Simulation summary

At the RPBE level, Pd diffusion along the Σ11 (113)[1-10] symmetric tilt grain boundary in fcc Ir (remark: the same calculation in r2SCAN missed its lab check) shows a segregation energy from the energetically most favorable site in bulk iridium (negative if exothermic) of -0.23 eV.